Computed values

Q: What does r2SCAN meta-GGA give for AlGa$_{7}$Se$_{7}$Te in P3m1 (pressurized to 4 GPa)?
A: The calculated band gap E$_{g}$ is 0.81 eV.